At the PBE0-D3(BJ)//ωB97X-D3(BJ) level, the gas-phase dissociative ionization e⁻ + TiCl(OMe)3 → Ti(OMe)3⁺ + Cl + 2 e⁻ (remark: not checked against measurements) shows a thermochemical threshold energy at 0 K of 10.88 eV.